## uncoated RuAl(110) substrate, ordered monolayer of the amine C6H7N (R-NH2 → RNH2*, R = phenyl), 3.19 molecules per nm², 2 per cell
optB88-vdW on rev-vdW-DF2 geometries results
remark: this kind of calculation missed its lab check; r2SCAN+rVV10's magnetism here may be an artefact; such changes were mostly too negative; noisy by about 0.05 eV; a ring has leant over, and binds through its carbons
work function shift ΔΦ on coating: -1.92 eV

## bare Ir(111), ordered monolayer of the phosphonic acid C6H2F5O3P (R-PO(OH)2 → RPO3H* + ½ H2, R = pentafluorophenyl), 3.93 molecules per nm², 2 per cell
optB88-vdW on rev-vdW-DF2 geometries results
remark: this kind of calculation missed its lab check; such changes were mostly too negative; noisy by about 0.05 eV
work function shift ΔΦ on coating: -0.75 eV

## adsorbate-free Co(0001) surface, ordered monolayer of the phosphonic acid C11H26NO3P (R-PO(OH)2 → RPO3H* + ½ H2, R = 11-aminoundecyl), 3.17 molecules per nm², 1 per cell
BEEF-vdW on rev-vdW-DF2 geometries results
remark: this kind of calculation missed its lab check; such changes were mostly too negative
work function shift ΔΦ on coating: -1.45 eV

## adsorbate-free Ni(111) surface, ordered monolayer of the thiol C11H25NS (R-SH → RS* + ½ H2, R = 11-aminoundecyl), 5.5 molecules per nm², 2 per cell
BEEF-vdW on rev-vdW-DF2 geometries results
remark: this kind of calculation missed its lab check; such changes were mostly too negative
work function shift ΔΦ on coating: -1.47 eV

## adsorbate-free Pt(111) surface, ordered monolayer of the alkyne C6H10 (R-C≡CH → RCC* + ½ H2, R = butyl), 4.28 molecules per nm², 2 per cell
rev-vdW-DF2 results
remark: this kind of calculation missed its lab check; such changes were mostly too negative; includes a rearrangement of the surface
work function shift ΔΦ on coating: -2.21 eV

## bare AlN(10-10), ordered monolayer of the phosphonic acid C7H9O3P (R-PO(OH)2 → RPO3H* + H*, R = benzyl, H* on a surface anion), 2.59 molecules per nm², 2 per cell
rev-vdW-DF2 results
remark: this kind of calculation missed its lab check; such changes were mostly too negative; protons moved, so the layer isn't quite the equation's product
WF shift vs. uncoated substrate (flat-band vacuum-level step): 0.45 eV

## adsorbate-free rutile-type TiO2(110), ordered monolayer of the phosphonic acid C18H39O3P (R-PO(OH)2 → RPO3H* + H*, R = octadecyl, H* on a surface anion), 3.49 molecules per nm², 2 per cell
optB88-vdW on rev-vdW-DF2 geometries results
remark: this kind of calculation missed its lab check; sensitive to the slab's thickness; such changes were mostly too negative; protons moved, so the layer isn't quite the equation's product
WF shift vs. uncoated substrate (flat-band vacuum-level step): -1.40 eV